{"compound": "monoclinic Cd1 S1 Se2 Te1 Zn3", "space_group": "Cm", "method": "LDA", "remark": "doubtful: it includes the strain energy of another functional's geometry", "ΔH_f [eV per atom]": -0.57}
{"compound": "rhombohedral Pb3 Pt1 S7 Te1", "space_group": "R3m", "method": "r2SCAN", "remark": "without LO-TO splitting", "highest-frequency Γ mode without LO–TO splitting [cm-1]": 334}